Simulation summary

[DFT-r2SCAN] R3m InGaZnO4 with W substituted for 6.25% of the Zn atoms (7.7×10²⁰ cm⁻³), Ga and Zn each in their own layers, supercell of neutral dopants, lattice constants from undoped r2SCAN, 3m dopant site, SOC not included (remark: not checked against measurements): Fermi energy above the conduction band edge for jellium doping of the pure host to the same electron density = 1.423 eV